Simulation summary

r²SCAN+rVV10 gives orthorhombic ScGe(001)/orthorhombic Zn2PN3(100) (remark: this method failed a lab check: work of separation) an interfacial work of separation of 1.79 J/m2.
r²SCAN+rVV10 gives tetragonal AlInP2(100) [zincblende (110)]/cubic BN(110) an interfacial work of separation of 0.594 J/m2, a shortest distance across the interface of 1.87 angstrom and a potential step due to the interface dipole of -0.101 eV.
r²SCAN+rVV10 predicts that cubic Cu(100)/monoclinic Ba2ZnO3(001) (remark: this method failed a lab check: work of separation) has an interfacial work of separation of 1.07 J/m2.
r²SCAN+rVV10 gives P-3m1 HfS2(0001) on R-3m GaGeTe(0001) an interfacial work of separation of 0.246 J/m2, a shortest distance across the interface of 3.63 angstrom and a potential step due to the interface dipole of 0.711 eV.
r²SCAN+rVV10 gives hexagonal C(0001)/rhombohedral CaCN2(01-12) (remark: this method failed a lab check: work of separation) an interfacial work of separation of 0.323 J/m2.
r²SCAN+rVV10 gives cubic ThP(100)/cubic Au(100) an interfacial work of separation of 2.08 J/m2, a shortest distance across the interface of 3.24 angstrom and a contact potential difference (CPD) of -2.26 eV.
r²SCAN+rVV10 gives cubic CsF(110)/rhombohedral Al2O3(0001) an interfacial work of separation of 1.54 J/m2, a shortest distance across the interface of 1.73 angstrom and a potential step due to the interface dipole of -1.78 eV.
r²SCAN+rVV10 gives hexagonal Nb2AlC(0001)/cubic MgO(100) (remark: this method failed a lab check: work of separation) an interfacial work of separation of 0.928 J/m2.
r²SCAN+rVV10 predicts that tetragonal Sn(100)/tetragonal CuMnAs(100) has an interfacial work of separation of 1.33 J/m2, a shortest distance across the interface of 2.73 angstrom and a contact potential difference (CPD) of -0.225 eV.
r²SCAN+rVV10 predicts that Cd(0001) bonded to WC-terminated W2C(110) has an interfacial work of separation of 2.07 J/m2, a W_ad (capped at 2γ_metal) of 0.919 J/m2, an angle of contact of 0 degrees and an equilibrium interfacial distance d_0 of 1.87 angstrom.
r²SCAN+rVV10 gives hexagonal Mo2GaC(0001)/cubic Mo(110), lattice match 2 an interfacial work of separation of 5.57 J/m2, a shortest distance across the interface of 2.55 angstrom and a contact potential difference (CPD) of 0.0335 eV.
r²SCAN+rVV10 gives Fd-3m LaNi2(100) on Pnma Ni2Ge(100) an interfacial work of separation of 2.99 J/m2, a shortest distance across the interface of 2.28 angstrom and a contact potential difference (CPD) of -1.38 eV.
r²SCAN+rVV10 predicts that I4122 CdAs2(100) on P63/mmc BaAgSb(0001) has an interfacial work of separation of 1.46 J/m2, a shortest distance across the interface of 2.81 angstrom and a potential step due to the interface dipole of 2.33 eV.
r²SCAN+rVV10 predicts that cubic IrP3(100)/tetragonal Cu2ZnSnS4(001) has an interfacial work of separation of 1.37 J/m2, a shortest distance across the interface of 2.13 angstrom and a potential step due to the interface dipole of 0.983 eV.
r²SCAN+rVV10 gives orthorhombic NbB(010)/orthorhombic Ba2ZnBi2(010) (remark: this method failed a lab check: work of separation) an interfacial work of separation of 1.50 J/m2.
r²SCAN+rVV10 gives tetragonal SnO(001)/tetragonal Cu2ZnGeSe4(001) an interfacial work of separation of 0.617 J/m2, a shortest distance across the interface of 2.63 angstrom and a potential step due to the interface dipole of -0.531 eV.